Computed values

3C-SiC (space group F4̄3m, cubic), gold dopant on a carbon site, q = +2, S = 1/2, n_def = 1 × 10²⁰ cm⁻³, no scattering by free electrons or holes by r²SCAN + T-matrix and Boltzmann transport (remark: this method missed its lab check on dopants that give free carriers; leaves out scattering by the defect's spin or reorientation; rough, as its electronic state depends on the k-points; its structure depends on the supercell's size) → mean rate of pure mass-difference scattering of phonons by defects at 2 THz 4.8 ns⁻¹, mean rate of pure mass-difference scattering of phonons by defects at 3 THz 68 ns⁻¹, mean rate of pure mass-difference scattering of phonons by defects at 4 THz 880 ns⁻¹, mean rate of pure mass-difference scattering of phonons by defects at 6 THz 130 ns⁻¹, mean rate of pure mass-difference scattering of phonons by defects at 8 THz 65 ns⁻¹, mean rate of pure mass-difference scattering of phonons by defects at 12 THz 79 ns⁻¹